{"compound": "La₃Ni₃Zn", "space_group": "Cmcm, No. 63", "system": "r2SCAN-optimized geometry with lattice parameters a < b < c", "method": "PBEsol + Boltzmann transport with a constant mean free path", "remark": "not checked against measurements", "orbital magnetoresistance with the field perpendicular to the current (three-axis average, field × mean free path = 100 T nm) [%]": 3.5, "orbital magnetoresistance with the field perpendicular to the current (three-axis average, field × mean free path = 1000 T nm) [%]": 70, "ordinary (orbital) longitudinal magnetoresistance averaged over three axes at a field–mean-free-path product of 100 T nm [%]": 1.5, "ordinary (orbital) longitudinal magnetoresistance averaged over three axes at a field–mean-free-path product of 1000 T nm [%]": 20}
{"compound": "B19 WIr", "system": "r2SCAN-relaxed structure, b < a < c", "method": "PBEsol + Boltzmann transport with a constant mean free path", "remark": "not checked against measurements", "orbital magnetoresistance with the field perpendicular to the current (three-axis average, field × mean free path = 100 T nm) [%]": 0.87, "orbital magnetoresistance with the field perpendicular to the current (three-axis average, field × mean free path = 1000 T nm) [%]": 22, "ordinary (orbital) longitudinal magnetoresistance averaged over three axes at a field–mean-free-path product of 100 T nm [%]": 0.27, "ordinary (orbital) longitudinal magnetoresistance averaged over three axes at a field–mean-free-path product of 1000 T nm [%]": 5.5}